DFT (r2SCAN) predicts that monoclinic ScHf₅N₃ (C2/m) has a cell volume per atom of 15.4 A^3/atom.
r2SCAN+rVV10 gives a (112̄1) slab of hexagonal Na₃SeS₂ (P6̄2m) a surface formation energy of 0.47 J m-2.
hybrid DFT (HSE06) gives tetragonal CaTh₄(AsO₄)₆ (I4̄m2) a theoretical energy band gap of 5.33 eV.
DFT (r2SCAN) gives Ca3Al2Ge3O12 (Ia-3d) a bulk elastic modulus of 155 GPa.
DFT (r2SCAN) predicts that orthorhombic Ti₂₀Ga₇Sn₈ (Cmcm) has an E_f of -0.47 eV per atom.
r2SCAN+U predicts that triclinic Mo₇Si₁₆PO₄₈ (P1) has a mass per unit volume of 3.79 g/cc and an energy relative to the most stable decomposition products of 126 meV/atom.
DFT (r2SCAN) predicts that a (001) slab of tetragonal HfCu₂ (I4/mmm) has a surface formation energy of 2.08 J m-2.
r2SCAN+rVV10 predicts that Rb3SeS4 (C2) has a mass per unit volume of 3.23 g/cc, an energy relative to the most stable decomposition products of 64 meV/atom and a cohesive energy of 3.05 eV per atom.